At the DFT (PBEsol) level, Zn5SnSi [P4/mmm] shows an E_f of 0.16 eV per atom.